According to r2SCAN+rVV10 with HSE06 band edges, Al_i in aluminum selenide (Al2Se3) (space group #9) has an unpaired electron number in the q = +3 state of 0.00, an unpaired electron number in the q = +1 state of 0.00, an unpaired electron number in the q = 0 state of 1 and an unpaired electron number in the q = -1 state of 0.00.